DFT results

| formula | space group | system | theory | CBM depth below vacuum [eV] |
|---|---|---|---|---|
| InSeF | C2/m, no. 12 | atomically thin sheet, N = 2 layers | HSEsol | 4.2 |
| CsPbBr₃ | Cmcm, no. 63 | (100) surface, thickness t = 4.5 Å | hybrid DFT (HSE06) | 2.6 |
| BaCaBiBr | R3̄m, no. 166 | (101̄1) surface, thickness t = 13.5 Å | r2SCAN+rVV10 | 1.8 |
| RbAgF₂ | R3̄m, no. 166 | (101̄0) surface, thickness t = 7.1 Å | DFT (r2SCAN) | 2.9 |
| SiSn | P4₃22, no. 95 | (001) surface, H-terminated 5.9 Å slab | DFT (r2SCAN) | 3.3 |
| Cd₂Zn₃S₃Se₂ | R3m, no. 160 | (112̄0) surface, thickness t = 6.0 Å | DFT (r2SCAN) | 3.8 |
| InAl3As2Sb2 | P3m1 | (11-20) surface, 4.2 Å film | DFT (PBEsol) | 3.8 |
| InCl₃ | - | atomically thin sheet | BLYP+D3 | 4.5 |